Calculated properties

Formula; Symmetry; Case; Functional; Remark; Volume change per Mg atom relative to the pure host [Å3]
Si; Fd-3m; ordered substitutional alloy with Mg occupying 1/16 of the Si sites, neutral Si15Mg supercell, space group F-43m; r²SCAN; good to about 1 Å³; 11.1